Within transition-state theory on rev-vdW-DF2//r2SCAN+rVV10, the reaction O-H* + MoO2Cl2 → O-MoO2Cl* + HCl at a full inhibitor layer of HCOOH (bound by HCOOH + OH* → CHO2* + H2O; 4.1 per nm²), less one molecule per cell, on amorphous SiO₂ with 4.1×10¹⁴ OH/cm² (cell footprint 1.45 nm², gas pressure set to 10 Pa) (remark: not checked against measurements; one patch of a glass that a learned potential made; the slab has a lower form; with estimated vibrations) is found to have a log10 of the site-normalized net reaction rate in s⁻¹ at 250 °C, with competing channels neglected of -4.9, a log10 of the site-normalized net reaction rate in s⁻¹ at 400 °C, with competing channels neglected of -4.0 and a log10 of the site-normalized net reaction rate in s⁻¹ at 550 °C, with competing channels neglected of -3.4.